spinel CuGa2O4 [Fd-3m]
functional: MACE-MPA-0 (machine-learned potential)
V/N: 10.7 Å^3/atom

BaPbZr2O6 [I4mm], -0.5% uniaxial strain along [100]
functional: PBEsol
V/N: 14.6 Å^3/atom

Nb2CN [P4/mmm], -1% biaxial strain in the (001) plane
functional: PET-OMAD-S (machine-learned potential)
V/N: 10.6 Å^3/atom

Mg₄CePtAg₂ [R3̄m], uniaxial strain ε = -0.5% along [112̄0]
functional: PET-OMat-S (machine-learned potential)
V/N: 22.5 Å^3/atom